Computed values

Within DFT (LDA), wurtzite GaN co-doped with Be (25% of cation sites) and Hf (25% of cation sites) (zero stress, one Ga24Be12Hf12N48 special quasirandom structure (SQS)) (remark: not checked against measurements) is found to have a static permittivity perpendicular to c (at fixed strain) of 11.99 and a static permittivity along c (at fixed strain) of 19.17. wurtzite AlN with Sr on 25% of the cation sites and Hf on 25% of the cation sites (stress-free, one quasi-random Al24Sr12Hf12N48 cell) was studied in DFT-PBEsol, where its static permittivity perpendicular to c (at fixed strain) equals 12.93 and its static permittivity along c (at fixed strain) equals 16.01. wurtzite AlN co-doped with Ca (12.5% of cation sites) and Ti (12.5% of cation sites) (zero stress, one Al36Ca6Ti6N48 special quasirandom structure (SQS)) was studied in DFT-HSE06, where its static permittivity perpendicular to c (at fixed strain) equals 9.48 and its static permittivity along c (at fixed strain) equals 11.49. Within r²SCAN+rVV10, wurtzite GaN alloyed with Sc at 50% of the cation sites (zero stress, one Ga24Sc24N48 special quasirandom structure (SQS)) (remark: not checked against measurements) is found to have a static permittivity perpendicular to c (at fixed strain) of 11.09 and a static permittivity along c (at fixed strain) of 15.60. Within DFT-r2SCAN, wurtzite Al0.75Sc0.25N with Zn on 4.17% of the cation sites and O on 4.17% of the anion sites (stress-free, one quasi-random Al34Sc12Zn2N46O2 cell) is found to have a static permittivity perpendicular to c (at fixed strain) of 9.21 and a static permittivity along c (at fixed strain) of 12.10. wurtzite AlN co-doped with Mg (8.33% of cation sites) and Ti (8.33% of cation sites) (zero stress, one Al40Mg4Ti4N48 special quasirandom structure (SQS)) was studied in r²SCAN+rVV10, where its static permittivity perpendicular to c (at fixed strain) equals 8.55 and its static permittivity along c (at fixed strain) equals 10.92. wurtzite Al0.75Sc0.25N with Be on 12.5% of the cation sites and compensating vacancies on 4.17% of the N sites (zero stress, one Al30Sc12Be6N46 special quasirandom structure (SQS)) was studied in DFT-HSE06, where its static permittivity perpendicular to c (at fixed strain) equals 9.42 and its static permittivity along c (at fixed strain) equals 21.43. wurtzite AlN with Mg on 16.7% of the cation sites and Ta on 8.33% of the cation sites ((0001) film at +1% biaxial strain, one quasi-random Al36Mg8Ta4N48 cell) was studied in DFT-PBEsol (remark: not checked against measurements), where its static permittivity perpendicular to c (at fixed strain) equals 9.23 and its static permittivity along c (at fixed strain) equals 11.55. wurtzite Al0.67Sc0.33N co-doped with Ca (4.17% of cation sites) and Si (4.17% of cation sites) (zero stress, one Al28Sc16Si2Ca2N48 special quasirandom structure (SQS)) was studied in DFT-PBEsol, where its static permittivity perpendicular to c (at fixed strain) equals 10.28 and its static permittivity along c (at fixed strain) equals 13.80. wurtzite Al0.83Sc0.17N alloyed with In at 16.7% of the cation sites (zero stress, one Al32Sc8In8N48 special quasirandom structure (SQS)) was studied in DFT (LDA), where its static permittivity perpendicular to c (at fixed strain) equals 9.58 and its static permittivity along c (at fixed strain) equals 11.68. wurtzite AlN co-doped with Zn (16.7% of cation sites) and Zr (16.7% of cation sites) ((0001) film, equibiaxial strain 0%, one SQS realization, cell contents Al32Zn8Zr8N48) was studied in DFT-PBEsol (remark: not checked against measurements), where its static permittivity perpendicular to c (at fixed strain) equals 10.69 and its static permittivity along c (at fixed strain) equals 14.91. Within r²SCAN+rVV10, wurtzite GaN alloyed with Y at 50% of the cation sites (zero stress, one Ga24Y24N48 special quasirandom structure (SQS)) (remark: not checked against measurements) is found to have a static permittivity perpendicular to c (at fixed strain) of 13.12 and a static permittivity along c (at fixed strain) of 17.82. Within r²SCAN+rVV10, wurtzite AlN alloyed with Sc at 25% of the cation sites ((0001) film, equibiaxial strain -2%, one SQS realization, cell contents Al36Sc12N48) (remark: not checked against measurements) is found to have a static permittivity perpendicular to c (at fixed strain) of 8.83 and a static permittivity along c (at fixed strain) of 10.96. wurtzite GaN co-doped with Ca (16.7% of cation sites) and Ti (16.7% of cation sites) ((0001) film, equibiaxial strain 0%, one SQS realization, cell contents Ga32Ca8Ti8N48) was studied in DFT-PBEsol (remark: not checked against measurements), where its static permittivity perpendicular to c (at fixed strain) equals 12.42 and its static permittivity along c (at fixed strain) equals 14.77. Within DFT-PBEsol, Zn0.67Mg0.33O (wurtzite), Ti content 2.08% of cation sites, compensating cation vacancies 2.08% of cation sites (zero stress, one Zn30Mg16TiO48 special quasirandom structure (SQS)) (remark: not checked against measurements) is found to have a static permittivity perpendicular to c (at fixed strain) of 8.19 and a static permittivity along c (at fixed strain) of 9.52. wurtzite GaN co-doped with Be (4.17% of cation sites) and Sn (4.17% of cation sites) (zero stress, one Ga44Be2Sn2N48 special quasirandom structure (SQS)) was studied in r²SCAN+rVV10 (remark: not checked against measurements), where its static permittivity perpendicular to c (at fixed strain) equals 9.78 and its static permittivity along c (at fixed strain) equals 10.82. wurtzite AlN alloyed with In at 8.33% of the cation sites ((0001) film, equibiaxial strain -3%, one SQS realization, cell contents Al44In4N48) was studied in r²SCAN+rVV10 (remark: not checked against measurements), where its static permittivity perpendicular to c (at fixed strain) equals 7.64 and its static permittivity along c (at fixed strain) equals 8.97. Within DFT-HSE06, wurtzite GaN co-doped with Be (16.7% of cation sites) and Ti (16.7% of cation sites) (zero stress, one Ga32Be8Ti8N48 special quasirandom structure (SQS)) (remark: not checked against measurements) is found to have a static permittivity perpendicular to c (at fixed strain) of 11.33 and a static permittivity along c (at fixed strain) of 13.56. wurtzite Al0.67Sc0.33N with Mg on 12.5% of the cation sites and compensating vacancies on 4.17% of the N sites (zero stress, one Al26Sc16Mg6N46 special quasirandom structure (SQS)) was studied in r²SCAN+rVV10, where its static permittivity perpendicular to c (at fixed strain) equals 9.80 and its static permittivity along c (at fixed strain) equals 14.88. Within r²SCAN+rVV10, wz-ZnO ((0001) thin film under -3% biaxial strain) (remark: not checked against measurements) is found to have a static permittivity perpendicular to c (at fixed strain) of 8.40 and a static permittivity along c (at fixed strain) of 8.94. wurtzite AlN co-doped with Zn (8.33% of cation sites) and Ti (8.33% of cation sites) (zero stress, one Al40Zn4Ti4N48 special quasirandom structure (SQS)) was studied in r²SCAN+rVV10, where its static permittivity perpendicular to c (at fixed strain) equals 8.75 and its static permittivity along c (at fixed strain) equals 11.44. Within DFT (LDA), wurtzite GaN alloyed with B at 4.17% of the cation sites ((0001) film, equibiaxial strain -1%, one SQS realization, cell contents Ga46B2N48) (remark: not checked against measurements) is found to have a static permittivity perpendicular to c (at fixed strain) of 9.52 and a static permittivity along c (at fixed strain) of 10.65. Within r²SCAN+rVV10, wurtzite Al0.75Sc0.25N co-doped with Mg (2.08% of cation sites) and Zr (2.08% of cation sites) (zero stress, one Al34Sc12ZrMgN48 special quasirandom structure (SQS)) is found to have a static permittivity perpendicular to c (at fixed strain) of 9.24 and a static permittivity along c (at fixed strain) of 12.32. Within r²SCAN+rVV10, wurtzite AlN co-doped with Mg (16.7% of cation sites) and Si (16.7% of cation sites) ((0001) film, equibiaxial strain -1%, one SQS realization, cell contents Al32Mg8Si8N48) (remark: not checked against measurements) is found to have a static permittivity perpendicular to c (at fixed strain) of 7.91 and a static permittivity along c (at fixed strain) of 9.21.